Task: estimate the HSE06 result for rutile plumbic oxide.
Answer: computed band gap 0.3 eV
Measurements on it find an optical gap of 1.7 eV (β).

Task: estimate the HSE06 result for PdNa₆Ge₂S₈ (space group P-1, no. 2).
Answer: computed band gap 2.9 eV

Task: estimate the r2SCAN+rVV10 result for In₆Cu₃TlSiTe₁₃ (space group R3, no. 146).
Answer: computed band gap 0.9 eV

Q: What does HSE06 give for HgCd7Te8 (space group F-43m)?
A: The computed band gap is 1.3 eV.